Calculations on Rh on Ti's site in rutile TiO2 in P42/mnm (charge +2, spin 3/2, about C2 symmetry, nucleus: Rh with 6 O at 1.82 to 1.97 Å, part of the defect and with the most spin) with DFT-HSE06 (remark: transition-metal guests' couplings missed their lab check; the ground state is unsure; the orbital term is left out, and may be large) yield a ¹⁰³Rh isotropic hyperfine parameter a of 31.4 MHz and an anisotropic ¹⁰³Rh hyperfine constant b (A∥ = a + 2b) of 2.39 MHz.